Computed values

formula	symmetry	theory	CIE 1976 lightness	CIELAB a*	CIELAB b* (+ yellow, − blue)	metric chroma C*_ab
Zr3NiPt2Zn2Al	Amm2	r2SCAN meta-GGA	81	0.00	5	5
La3AgAu2	P4/mmm	r2SCAN meta-GGA	83	-9	13	16
copper magnesium tin selenide	P-42m, tetragonal	r2SCAN meta-GGA	54	2	-1	2
YAgIn	P-6m2	r2SCAN meta-GGA	76	4	13	14
TaNbMoRh	P4mm	r2SCAN meta-GGA	84	-1	5	5
ZrMnNi4	F-43m, cubic	r2SCAN meta-GGA	83	-1	11	11
CuPtAsS2	Cmc2_1, orthorhombic	r2SCAN meta-GGA	71	2	1	2
CuHg2GaSe4	I-42m, tetragonal	r2SCAN+rVV10	63	2	7	8
NbAu3Zn2	P4/mmm, tetragonal	r2SCAN meta-GGA	78	3	1	3
Au3InBi	P2_1/m, monoclinic	r2SCAN meta-GGA	87	0.00	2	2
La3Sc2Se7	C2/m, monoclinic	r2SCAN+rVV10	57	-1	-9	9
SrMnRuGe2	I-4m2, tetragonal	r2SCAN meta-GGA	73	-1	1	1